1. bcc Cr, titanium substitutional, 3.12% Ti-doped: r2SCAN mean density of states in a window of roughly ±0.4 eV centred on E_F 0.618 states/eV per atom
2. barium nickel sulfide (BaNiS₂) (space group P4/nmm), aluminum dopant on a nickel site, 12.5% Al-doped: PBE (remark: doubtful) net magnetic moment of the simulation cell (spin only) 0.000 μ_B, largest local magnetic moment (spin contribution) 0.000 μ_B
3. iron oxide (Fe₂O₃) (space group R3̄c), (101̄1) surface, 7.8 Å thick film: vdW-DF-C09 mean density of states in a window of roughly ±0.2 eV centred on E_F 0.675 states/eV per atom, degree of spin polarisation around E_F -53.21 %, largest local magnetic moment (spin contribution) 2.588 μ_B
4. Ga₄In₃P₂As₅ (space group R3m): r2SCAN formation energy -0.4 eV/atom